Computed values

CH3O/Ir(111) (periodic surface cell of 1.03 square nanometres) was studied in RPBE//rev-vdW-DF2, where its mean formation energy per adsorbate (8.7 per nm², against CH4(g), H2O(g) and H2(g)) equals 2.27 eV, its mean formation energy per adsorbate (9.7 per nm², against CH4(g), H2O(g) and H2(g)) equals 2.47 eV and its mean formation energy per adsorbate (10.7 per nm², against CH4(g), H2O(g) and H2(g)) equals 2.65 eV. F-segregated Mo(110)/wz-AlN(000-1) coincidence interface, N-terminated (area per solute 0.84 nm², supercell with 6:5 surface cells, rotation angle 19.5°, in-plane strains in AlN of 1.4% and -0.6%) was studied in r²SCAN (remark: this method missed its lab check; an idealized interface, with no sites tried inside the AlN; a lower, rearranged form isn't counted; a lower, rearranged form on a fracture surface isn't counted), where its Rice-Wang change in the work of separation per solute atom (negative if embrittling) (solute on the Mo fracture surface) equals -1.89 eV and its change in the work of separation per area (solute on the Mo fracture surface) equals -0.36 J/m². Within PBE0-D3(BJ)//ωB97X-D3(BJ), the gas-phase dissociative electron attachment e⁻ + IrFCl2 → IrFCl⁻ + Cl (remark: not checked against measurements) is found to have a thermochemical threshold energy at 0 K of -0.11 eV. Within optB88-vdW//r2SCAN+rVV10, the reaction MoCl5 → MoCl4* + Cl* at a full inhibitor layer of (dimethylamino)trimethylsilane (bound by SiMe3(NMe2) → SiC5H14N* + ½ H2; 0.9 per nm²) on clean NiSi(010) (Pnma setting, b the shortest axis) (1.13 nm² periodic slab model) (remark: not checked against measurements; other bonds change too; the slab has a lower form) is found to have a reaction energy (from the separated reactants to the adsorbed products) of -3.54 eV. Within scalar-relativistic r2SCAN, a single gas-phase pair of neutral O and Mo atoms (lowest-lying electronic state obtained) is found to have a highest occupied orbital energy (1 Å apart) of -3.39 eV, a highest occupied orbital energy (1.1 Å apart) of -3.22 eV, a highest occupied orbital energy (1.2 Å apart) of -3.18 eV, a highest occupied orbital energy (1.3 Å apart) of -3.48 eV, a highest occupied orbital energy (1.4 Å apart) of -3.71 eV and a highest occupied orbital energy (1.5 Å apart) of -3.61 eV. Within rev-vdW-DF2, gaseous La2(C4H14NSi2)6 (C4H14NSi2 has SMILES C[SiH](C)[N-][SiH](C)C) (from the crystal with space group P-1, 2 formula units per primitive cell) is found to have a dipole moment of 2.03 D, a lowest harmonic wavenumber of 19 cm-1, a mean La-N bond length of 2.508 Å and a mean bridged La-La distance of 3.903 Å. Within HSE06 on r2SCAN geometries, an O atom (bonded to 3 In and 1 Zn; 3.61 Å from the defect) at interstitial H (charge -1; as H on metal; nearest metals Zn at 1.6 Å, In at 2.1 Å, In at 3.1 Å, In at 3.6 Å and Zn at 3.6 Å) in amorphous In-Zn oxide (In:Zn = 2:1) (remark: such values missed their lab check; a learned potential made the glass; usually not the lowest form at this charge) is found to have a quadrupole coupling C_Q of ¹⁷O of 3.59 MHz. Within r²SCAN, the Co(Zr) defect in ZrAl3 (I4/mmm) (Al3Zr-type structure) (remark: it's magnetic in only some functionals) is found to have a relaxation volume (200-site supercell) of -9.2 Å³, a distance from the defect atom to the nearest Al atom of 2.48 Å, a displacement of the Co defect atom from the center of its site of 0.58 Å, a Bader charge of the Co defect atom of -1.55 e and a local magnetic moment of the Co defect atom along the cell's of 1.04 μB. Within ωB97M-V//PBE0-D3(BJ), the gas-phase reaction GeMe3(CH2tBu) → GeMe3 + CH2tBu is found to have a bond dissociation enthalpy at 298 K of 323.3 kJ/mol, a Gibbs energy of reaction at 298 K and 1 bar of 264 kJ/mol, a Gibbs energy of reaction at 500 K and 1 bar of 222 kJ/mol and a Gibbs energy of reaction at 700 K and 1 bar of 181 kJ/mol. Within r2SCAN+rVV10, the reaction N-H* + SiH2(NEt2)2 → N-SiH2(NEt2)* + HNEt2 (first ligand exchange) on β-Si3N4(0001) with 6.0 surface NH2 and 6.0 surface NH species per square nanometre (1.50 nm² simulation cell) is found to have a Bader charge of the reacting H atom at the transition state of 0.47 e and a Bader charge of the reacting Si atom at the transition state of 3.00 e. Within RPA+rSE@PBEsol//r2SCAN+rVV10, aniline adsorbed on amorphous HfO2 with 6.7 OH per nm² (molecular adsorption, coverage 0.84 nm⁻²) (remark: not checked against measurements; one small patch, and a learned potential made the glass) is found to have an adsorption energy (negative if bound) of -1.38 eV. A Zn atom (bonded to 4 O; to 5 O without the defect; 2.55 Å from the defect) at an O vacancy holding two H (charge +2; as one H on metal and a hydroxyl; the missing O was bonded to 3 In and 1 Zn; nearest metals In at 2.1 Å, In at 2.1 Å, In at 2.6 Å, Zn at 2.7 Å and Ga at 3.2 Å) in a-InGaZnO4 obtained at a quenching rate of 3 K ps⁻¹ was studied in r²SCAN (remark: such values missed their lab check; a learned potential made the glass), where its quadrupole coupling C_Q of ⁶⁷Zn equals 25.9 MHz and its field-gradient asymmetry η equals 0.76. NH on clean monoclinic ZrO2(-111) (molecular adsorption, coverage 0.75 nm⁻²) was studied in ωB97M-V//r2SCAN+rVV10 (remark: not checked against measurements), where its adsorption energy (negative if bound) equals -2.47 eV. Within ωB97M-V//PBE0-D3(BJ), the gas-phase reaction MgCp2(CO) → MgCp2 + CO (remark: not checked against measurements; a ligand is only loosely held) is found to have a bond dissociation enthalpy at 298 K of 4.7 kJ/mol, a Gibbs energy of reaction at 298 K and 1 bar of -20 kJ/mol, a Gibbs energy of reaction at 500 K and 1 bar of -41 kJ/mol and a Gibbs energy of reaction at 700 K and 1 bar of -62 kJ/mol. Within r2SCAN ΔSCF on r2SCAN+rVV10 geometries, a surface Si atom (bonded to Si and 4 Ti, and to W of the adsorbate; 0.1 Å below the adsorbate-free surface's top heavy atom; one of 2 alike) beside reacted WF6 (split into F4W (on Si and Ti), F (on Si and Ti) and F (on Ti)) on clean C54-TiSi2(001) (coverage = 0.64/nm2) (remark: its lab check passed, but had no case like this; the thin slab distorts; the surface is metastable, as it has a lower form; other products may be lower) is found to have a core-level Si 2p3/2 binding energy (from the Fermi level, calibrated to one measured line) of 98.95 eV, a core-level Si 2p3/2 binding-energy shift (relative to the substrate's own line) of -0.03 eV, an initial-state part of the Si 2p3/2 shift (relative to the substrate's own line) of -0.02 eV and a final-state (screening) part of the Si 2p3/2 shift (relative to the substrate's own line) of -0.01 eV. iPrNH2 adsorbed on α-cristobalite SiO2(101) with 4.9 single silanols per nm² (molecular adsorption, coverage 0.61 nm⁻²) was studied in RPBE-D3//r2SCAN+rVV10 (remark: the same calculation in r2SCAN+rVV10 missed its lab check), where its adsorption energy (negative if bound) equals -0.97 eV. Within r2SCAN + T-matrix and Boltzmann transport, interstitial Mg in diamond cubic Si (Fd-3m) (charge +2, no free-carrier scattering, 1e20 defects/cm³, 300 K, relaxation-time approximation) (remark: this method missed its lab check on dopants that give free carriers) is found to have a phonon frequency (below which 50% of the heat is carried) of 2.0 THz and a phonon mean free path (below which 50% of the heat is carried) of 1100 nm. a single gas-phase pair of neutral He and Sr atoms (zero of energy at infinitely separated atoms, lowest electronic state obtained) was studied in scalar-relativistic LDA (remark: not checked against measurements), where its interaction energy (3.5 Å apart) equals 0.031 eV and its interaction energy (3.75 Å apart) equals 0.012 eV. Within r2SCAN-D4//ωB97X-D3(BJ), O atom elimination from HfO(OH)2 upon gas-phase electron capture to leave the Hf(OH)2⁻ anion (remark: not checked against measurements) is found to have a thermochemical threshold energy at 0 K of 6.94 eV. the ionizing collision of an electron with a free ZnHF molecule producing ZnH + F⁺ + 2e was studied in r2SCAN-D4//ωB97X-D3(BJ) (remark: not checked against measurements), where its thermochemical threshold energy at 0 K equals 22.96 eV. Within scalar-relativistic ωB97M-V, a single gas-phase pair of neutral S and Te atoms (lowest state identified, atoms colliding head-on, vs. initial relative kinetic energy) (remark: not checked against measurements) is found to have a distance of closest approach (at 1 eV) of 1.776 Å, a distance of closest approach (at 3 eV) of 1.714 Å, a distance of closest approach (at 10 eV) of 1.578 Å, a distance of closest approach (at 30 eV) of 1.379 Å, a distance of closest approach (at 100 eV) of 1.093 Å and a distance of closest approach (at 300 eV) of 0.824 Å. Within PBE0-D3(BJ)//ωB97X-D3(BJ), AlF3 + H2O2 → Al(OOH)F2 + HF (gas-phase protonolysis) (remark: the same calculation in ωB97M-V missed its lab check on activation energies; the saddle lies below the separated products) is found to have an activation enthalpy at 298 K (from separated reactants, singlet path) of -3.4 kJ/mol. Within LDA, scandium and fluorine co-doped monoclinic ZrO2 (P21/c) with cation-site and anion-site dopant fractions of 3.12% and 1.56% respectively (zero stress, one Zr31ScO63F special quasirandom structure (SQS)) (remark: not checked against measurements) is found to have a mean optical permittivity of 5.25. Within HISS, interstitial W in 4H-SiC (P63mc) (net spin 0 μB at charge +4 and 1 μB at charge +3) (remark: an unsure charge correction; this method missed its lab check) is found to have a transition level above valence band (+4/+3) of 0.36 eV and a transition level below conduction band (+4/+3) of 3.32 eV. Within LDA, the antipolar Pbca phase of HfO2 with 6.25% cation-site Ta and 3.12% anion-site N substitution (zero stress, one Hf30Ta2O62N2 special quasirandom structure (SQS)) (remark: not checked against measurements) is found to have a shortest edge of the pseudocubic cell of 4.943 Å, a middle edge of the pseudocubic cell of 5.000 Å and a longest edge of the pseudocubic cell of 5.170 Å. Within r2SCAN on r2SCAN+rVV10 geometries, a surface Ru atom (bonded to 2 H and 9 Ru; level with the adsorbate-free surface's top heavy atom) beside intact adsorbed Hf(NMe2)4 on ruthenium (0001) bearing a complete H adlayer in the fcc positions (coverage = 0.99/nm2) (remark: partly dissociated, with a bond stretched by over 18%; a bond of the surface opens) is found to have a Bader charge of Ru (ground state) of 0.08 e and a Bader charge of Ru (with the core hole, counting its charge) of -0.22 e. Within r2SCAN-D4//ωB97X-D3(BJ), the gas-phase dissociative electron attachment e⁻ + MoCl(NCMe)2 → Mo(NCMe)2 + Cl⁻ (NCMe: acetonitrile) (remark: not checked against measurements; an electronic state is unsure) is found to have a thermochemical threshold energy at 0 K of 0.89 eV. SnO2 (P42/mnm) with Sb on 6.25% of the Sn sites (1.7×10²¹ cm⁻³) (periodic array of neutral dopants, at the undoped r2SCAN lattice, no spin-orbit coupling) was studied in LAK on r2SCAN geometries (remark: not checked against measurements), where its Fermi level above the conduction band edge equals 1.505 eV. The (V(O) + P(Si)) complex in zircon-type HfSiO4 (ground-state structure at each charge state q) was studied in HSE06 (remark: a charge isn't stable at this strain; not checked against measurements), where its transition level above the valence band top at +2% biaxial strain in the (001) plane (-1/-3) equals 5.669 eV. Within r²SCAN, an In atom (bonded to 6 O; to 5 O without the defect; 3.89 Å from the defect) at interstitial H (charge +1; as a hydroxyl; nearest metals Zn at 2.5 Å, In at 2.6 Å, In at 2.7 Å, In at 3.1 Å and Ga at 3.2 Å) in amorphous In-Ga-Zn oxide (In:Ga:Zn = 5:1:6) (remark: not checked against measurements; a learned potential made the glass; without the cell's charged background, about 0.2 eV higher per unit of positive charge; with the core hole its sign may differ) is found to have an initial-state In 1s binding-energy shift (relative to its element's mean in the defect-free film) of 0.06 eV and an initial-state In 1s binding-energy shift (relative to the same atom without the defect) of 0.00 eV. The reaction SiH2Cl2(g) → SiHCl2* + H* (dissociative adsorption) at the two atoms of one dimer (bare Si and bare Si) on clean Si(001)-2×1, with one Ge atom in the nearest like top site that isn't bonded to the site (2.36 nm² cell) was studied in r2SCAN+rVV10, where its Si-Si distance at the transition state (a bond that the reaction forms) equals 2.86 Å, its H-Si distance at the transition state (a bond that the reaction forms) equals 1.67 Å, its Si-H distance at the transition state (a bond that the reaction breaks) equals 1.61 Å and its lower bound on the transition state's imaginary frequency equals 83 cm-1. Within GGA-PBEsol, the bcc Mo(110) / D513 Ni2Al3(11-20) junction (bottom-to-top order, 9:2 surface-cell match, maximum strain 1.9%, 12° twist between close-packed rows of successive crystals) (remark: the same calculation in r2SCAN missed its lab check; an idealized interface) is found to have a work of adhesion (between the lower Mo and the upper Ni2Al3) of 3.87 J/m².